Relaxed structures from a DFT study of the aqueous oxidation of the Si-H bond of Si-H on the dimer of a nine-atom cage cut from Si(100) and capped with H (a cluster model of silicon) by ClO⁻; 3 further explicit waters

They can include metastable forms and fragments. Learned potentials proposed many of the starting structures.

The reactants' complex (1 Cl, 20 H, 4 O and 9 Si atoms, charge -1, singlet), relaxed in B3LYP-D4 in a continuum of water:
34
pbc="F F F"
Si -2.073 0.799 -3.217
Si -1.428 -1.456 -3.03
Si 0.91 -1.614 -3.179
Si 1.566 -0.416 -1.263
Si 1.357 1.842 -1.891
Si -0.958 2.157 -1.652
Si -1.276 1.285 0.507
Si -0.173 -0.782 0.311
H 0.297 -1.356 1.598
Si -1.719 -2.158 -0.809
O 0.965 0.487 3.854
Cl 1.379 1.206 5.34
O 2.475 1.55 1.941
O -1.619 -0.149 3.986
O 2.202 -1.877 3.788
H -1.777 1.285 -4.595
H -3.545 0.908 -3.01
H -2.154 -2.29 -4.029
H 1.324 -3.044 -3.11
H 1.47 -1.026 -4.426
H 2.918 -0.783 -0.763
H 1.844 2.077 -3.278
H 2.097 2.755 -0.976
H -1.39 3.575 -1.802
H -2.712 1.115 0.857
H -0.646 2.183 1.512
H -1.37 -3.601 -0.685
H -3.106 -1.97 -0.302
H 1.882 1.183 2.658
H 1.957 2.253 1.525
H -1.713 -0.958 3.462
H -0.648 0.082 3.923
H 1.934 -2.268 2.944
H 1.732 -0.994 3.81

The products' complex (1 Cl, 20 H, 4 O and 9 Si atoms, charge -1, singlet), relaxed in B3LYP-D4 in a continuum of water:
34
pbc="F F F"
Si -2.836 -2.219 -1.897
Si -1.806 -2.421 0.208
Si -2.511 -0.663 1.596
Si -1.639 1.191 0.442
Si -3.136 1.559 -1.333
Si -2.452 -0.102 -2.846
Si -0.142 0.334 -2.892
Si 0.347 0.384 -0.585
H 1.765 1.895 1.623
Si 0.478 -1.885 0.041
O 2.04 2.021 2.556
Cl 4.3 -0.167 -0.086
O 4.672 2.602 1.552
O 3.223 -0.502 2.878
O 1.653 1.329 -0.147
H -2.309 -3.274 -2.808
H -4.302 -2.44 -1.755
H -2.063 -3.774 0.776
H -1.895 -0.809 2.945
H -3.988 -0.58 1.764
H -1.41 2.387 1.299
H -4.557 1.434 -0.909
H -2.946 2.905 -1.942
H -3.107 -0.008 -4.181
H 0.102 1.657 -3.534
H 0.64 -0.695 -3.631
H 1.112 -2.069 1.375
H 1.211 -2.719 -0.949
H 4.693 1.788 1.007
H 3.575 -0.499 1.957
H 2.576 -1.224 2.886
H 2.376 1.13 2.802
H 2.543 0.882 -0.192
H 3.791 2.551 1.981

An intermediate (1 Cl, 20 H, 4 O and 9 Si atoms, charge -1, singlet), relaxed in B3LYP-D4 in a continuum of water:
34
pbc="F F F"
Si 3.805 0.676 -0.387
Si 2.785 -1.119 -1.508
Si 1.027 -0.234 -2.783
Si -0.47 0.501 -1.126
Si 0.45 2.528 -0.374
Si 2.228 1.779 0.956
Si 1.005 0.171 2.143
Si -0.264 -1.229 0.545
H -1.191 -1.683 1.629
Si 1.648 -2.503 0.022
O -1.402 -2.077 -0.752
Cl -1.838 -3.753 -0.495
O -3.929 -0.982 -0.733
O -2.74 1.079 3.048
O -3.847 1.434 0.552
H 4.418 1.607 -1.379
H 4.916 0.166 0.469
H 3.798 -1.851 -2.326
H 1.48 0.857 -3.694
H 0.412 -1.296 -3.631
H -1.821 0.714 -1.717
H 0.837 3.404 -1.517
H -0.513 3.297 0.467
H 2.881 2.875 1.733
H 1.885 -0.575 3.1
H 0.102 0.973 3.042
H 2.509 -2.782 1.207
H 1.396 -3.814 -0.644
H -4.473 -1.605 -0.227
H -3.021 -1.375 -0.742
H -3.076 1.208 2.128
H -1.778 0.996 2.953
H -3.354 2.04 -0.022
H -3.865 0.573 0.064
